Computed values

tetragonal BaBiS2F (#129), (100)-oriented surface, 8.4 Å film by HISS+SOC => E_vac − E_VBM 5.83 eV
cubic Mg2Rh6C (#225) by PET-OMat-S (machine-learned potential) => polycrystalline P-wave velocity 5.955 km/s, transverse acoustic velocity vT in polycrystalline form 3.299 km/s, Debye temperature derived from elastic moduli 455.9 K
gamma-MnSe, (10-10)-oriented surface, 14.3 Å film by SCAN+rVV10 (remark: not the ground state) => magnetic moment per atom 2.50 Bohr magnetons per atom
LaAu2, (110) film, about 8 Å thick, with Pt for the outermost Au by BEEF-vdW => work function 3.73 eV
rhombohedral InGa4AsSb4 (#160), neutral Ga_{i} defect, 30-atom cell, from the pure elements by DFT (LDA) (remark: doubtful: it includes the strain energy of another functional's geometry) => defect formation enthalpy ΔHf 1.36 eV
rhombohedral Mg2Pb3S4Se (#166), (11-20)-oriented surface, 4.0 Å film by DFT-r2SCAN => theoretical direct band gap 2.821 eV
Nb2WCu2Al4 (Cm) by SG4 (remark: doubtful: the cell and its end members may not have kept one structure) => energy relative to the composition-weighted average of W3Cu2Al4 and Nb3Cu2Al4 in their C2/m forms -0.968 meV/atom
hexagonal Fe3In (#194) by MACE-MPA-0 (machine-learned potential) (remark: without LO-TO splitting) => ω_max(Γ) 183 cm^-1